formula	space group	functional	DOS within ~0.2 eV of EF [states/eV per atom]
MgGePAs	R3m, #160	DFT (LDA)	0.126